First-principles data

[PBEsol] hexagonal InGaO3, Hg_{In} center, 1 in 8: net μ_spin per cell = 1 μ_B, largest on-site spin moment = 0.204 μ_B
[r²SCAN] Ca4PdO6 (R-3c), La_{Ca} center (6-fold site), 1 in 16: net μ_spin per cell = 1 μ_B, largest on-site spin moment = 0.266 μ_B
[rVV10] WMoSe3Te (P-3m1), Sb_{Te} center, 1 in 8 (remark: doubtful): net μ_spin per cell = 0.486 μ_B, largest on-site spin moment = 0.057 μ_B
[PBEsol+SOC] WAlO4 (C2/m), Co_{Al} center, 25% Co (remark: doubtful): net μ_spin per cell = 0.497 μ_B, largest on-site spin moment = 0.461 μ_B, magnitude of the largest atomic orbital magnetic moment = 0.030 μ_B